[r2SCAN+rVV10] 2H-WS2 (P63/mmc) with As on 2.08% of the S sites (7.7×10²⁰ cm⁻³), bulk layered crystal, periodic array of neutral dopants, at the undoped r2SCAN+rVV10 lattice, site symmetry 3m (remark: not checked against measurements): average As nearest-neighbor distance = 2.537 Å, displacement of the As atom from its ideal lattice site = 0.19 Å, average nearest-neighbor distance of the replaced atom in the undoped crystal = 2.409 Å